Computed values

1. YCuAl11 (C2/m): DFT (r2SCAN) elastic modulus c44 44.3 GPa, elastic modulus c55 30.9 GPa, elastic modulus c66 26.5 GPa, elastic modulus c15 -3.5 GPa, elastic modulus c25 -3.5 GPa, elastic modulus c35 -1.2 GPa